Simulation summary

r2SCAN+rVV10 run on SiH3(NMe2) adsorbed on graphite(0001), adsorbed without dissociation, 0.77/nm² finished: minimum nonbonded Si(ads)···C(surf) distance = 3.48 angstrom